According to HSE06 on r2SCAN geometries, an O atom (bonded to 2 In and 2 Zn; 3.76 Å from the defect) at an O vacancy (charge +2; the missing O was bonded to 1 In and 2 Zn; nearest metals Zn at 2.0 Å, Zn at 2.1 Å, In at 2.2 Å, Zn at 3.4 Å and Zn at 3.6 Å) in a-InZnO (In:Zn = 1:1) (remark: such values missed their lab check; a learned potential made the glass) has a NQCC C_Q for ¹⁷O of 2.55 MHz.